{"compound": "Cs3 O1 Sb1", "space_group": "P-4m2, no. 115", "method": "r2SCAN+rVV10", "formation energy [eV per atom]": -1.02}
{"compound": "Ge1 O3 Tl2", "space_group": "P-1, no. 2", "method": "HSE06", "formation energy [eV per atom]": -1.21}
{"compound": "H1 O4 Sc1 Te1", "space_group": "P2_1/m, no. 11", "method": "vdW-DF-cx", "formation energy [eV per atom]": -1.99}
{"compound": "Pd4Ga3Sn", "space_group": "P21", "method": "r2SCAN", "formation energy [eV per atom]": -0.58}